Simulation summary

Crystal; System; Functional; Shortest bond from adsorbate Hf to surface Cu [Å]
HfCl4 adsorbed on bare Cu(111); coverage 1.14 per nm², intact; rev-vdW-DF2; 2.54